First-principles data

Compound, Symmetry, Method, Result
Hf2IrIn, P4/mmm, r²SCAN, magnetic moment 0.00 μB per atom
BaMgBiSb, I4/mmm, r2SCAN+rVV10, field gradient Vzz (Ba) -0.23 ×10²¹ V/m²; field gradient's asymmetry (Ba) 0.00; quadrupole coupling size (Ba) 1.34 MHz; highest NQR line (Ba) 0.669 MHz; field gradient Vzz (Mg) 0.00 ×10²¹ V/m²; field gradient Vzz (Bi) 13.0 ×10²¹ V/m²